Calculated properties

| formula | system | functional | remark | result |
|---|---|---|---|---|
| clean molybdenum (110) surface | MoCl5 adsorbed on a full inhibitor layer of octylphosphonic acid (bound by OctPO3H2 → PC8H18O3* + ½ H2; 5.9 per nm²), less one molecule per cell,, supercell area 1.54 nm², p_gas = 10 Pa | transition-state theory on optB88-vdW//r²SCAN+rVV10 | not checked against measurements; each molecule is taken to wait as the bound ion; the adsorbed precursor is ionized, so this holds only at about one per cell; the reference layer relaxed to a lower form; with estimated vibrations | log10 of the fractional coverage of physisorbed or chemisorbed intact molecules in equilibrium with the gas at 400 °C, not counting reactions -1.5 |
| W(110)-(2×1)-O (0.5 ML, threefold hollow sites) | inhibitor layer of aniline (bound by aniline → C6H6N* + ½ H2), slab cell with a surface area of 1.70 nm² | optB88-vdW//r²SCAN+rVV10 | r2SCAN+rVV10 missed its lab check on layers' densities and losses | incremental reaction energy per molecule from 0 to 0.6 molecules per nm² -1.26 eV |
| amorphous HfO₂ surface with an OH density of 6.7 nm⁻² | reaction Hf(NMe2)4 → HfC8H24N4(H)* (in which the surface's O-H bond parts, with what it took from the surface in brackets; Hf(NMe2)4 = tetrakis(dimethylamido)hafnium) at a full inhibitor layer of butyl(dimethylamino)dimethylsilane (bound by SiMe2(nBu)(NMe2) + H* → SiC6H15* + C2H7N; 2.5 per nm²), supercell area 1.19 nm², p_gas = 10 Pa | transition-state theory on HSE06-D3(BJ)//r²SCAN+rVV10 | not checked against measurements; a product has no bond to the surface, and might desorb; one patch of a glass that a learned potential made; with estimated vibrations | decadic logarithm of the reverse reaction rate constant, k in s⁻¹, at 250 °C 9.6 |
| clean TiN (100) facet | reaction Ru(EtCp)2 → C14H17Ru* + H* (by C-H scission, on the surface's metal atoms; Ru(EtCp)2 = bis(ethylcyclopentadienyl)ruthenium) at a full inhibitor layer of (dimethylamino)dimethyl(octyl)silane (bound by SiMe2(nOct)(NMe2) → SiC12H28N* + ½ H2; 1.1 per nm²), slab cell with a surface area of 1.78 nm² | rev-vdW-DF2//r²SCAN+rVV10 | not checked against measurements | E_TS relative to the separated reactants 1.32 eV; increase in TS energy caused by the inhibitor, relative to the uninhibited surface, each at its best site 0.83 eV; reaction energy from the separated reactants to the adsorbed products 1.16 eV |
| amorphous SiO₂ surface with an OH density of 4.1 nm⁻² | reaction O-H* + GaMe3 → O-GaMe2* + CH4 (GaMe3 = trimethylgallium) at a full inhibitor layer of (dimethylamino)trimethylsilane (bound by SiMe3(NMe2) + H* → SiC3H9* + C2H7N; 2.8 per nm²), supercell area 1.45 nm², p_gas = 10 Pa | transition-state theory on rev-vdW-DF2//r²SCAN+rVV10 | not checked against measurements; one patch of a glass that a learned potential made; the slab has a lower form; with estimated vibrations | log10 of the net rate per site in s⁻¹ at 150 °C, ignoring competing reactions -17.5; log10 of the net rate per site in s⁻¹ at 250 °C, ignoring competing reactions -14.8; log10 of the net rate per site in s⁻¹ at 350 °C, ignoring competing reactions -12.9 |
| bare Cu(111) | reaction C2H5S* → C2H5* + S* at a full inhibitor layer of diethyl disulfide (bound by Et2S2 → 2 C2H5S*; 2.7 per nm²), 1.48 nm² cell | transition-state theory on r²SCAN+rVV10 | this method missed its lab check on layers' densities and losses; the products may lie far above their lowest places; with estimated vibrations | decadic logarithm of the reverse reaction rate constant, k in s⁻¹, at 250 °C 4.4 |
| bare Ru(0001) | reaction Hf(MeCp)2Me2 → Hf(MeCp)Me2* + MeCp* (Hf(MeCp)2Me2 = dimethylbis(methylcyclopentadienyl)hafnium) at a full inhibitor layer of butanethiol (bound by BuSH → C4H9S* + ½ H2; 5.7 per nm²), less one molecule per cell,, 1.57 nm² cell, gas at 10 Pa | transition-state theory on optB88-vdW//r²SCAN+rVV10 | not checked against measurements; from a constrained structure, not a true saddle; with estimated vibrations | log10 of the rate constant from the adsorbed state in s⁻¹ at 250 °C -43.4 |
| Si(100)-(2×1) surface with one NH₂ and one H per dimer and all NH₂ groups aligned on one side of the row | reaction [C4H9S]* + Hf(NMe2)4 → NMe2* + [C4H9S]Hf(NMe2)3 (Hf(NMe2)4 = tetrakis(dimethylamido)hafnium) at a full inhibitor layer of butanethiol (bound by BuSH + NH2* → C4H9S* + NH3; 3.4 per nm²), less one molecule per cell,, slab cell with a surface area of 1.18 nm² | rev-vdW-DF2//r²SCAN+rVV10 | not checked against measurements; from a constrained structure, not a true saddle | E_TS relative to the separated reactants 0.30 eV; E_a from the adsorbed state 1.06 eV |
| amorphous Si₃N₄ surface with 4.3 NH₂ nm⁻² and 4.3 NH nm⁻² | bis(1-dimethylamino-2-propoxo)nickel adsorbed, slab cell with a surface area of 2.33 nm² | optB88-vdW//r²SCAN+rVV10 | not checked against measurements; a lower, reacted state exists; one patch of a glass that a learned potential made; the slab has a lower form | molecular adsorption energy (negative if bound) -1.39 eV |
| amorphous Al2O3 with 7.2 OH per nm² | reaction [C6H5N]H* + ZnEt2 → [C6H5N]ZnEt* + C2H6 (ZnEt2 = diethylzinc) at a full inhibitor layer of aniline (bound by aniline + OH* → C6H6N* + H2O; 4.5 per nm²), less one molecule per cell,, 1.11 nm² cell | rev-vdW-DF2//r²SCAN+rVV10 | not checked against measurements; one patch of a glass that a learned potential made; the slab has a lower form | reaction energy from the separated reactants to the adsorbed products -0.77 eV |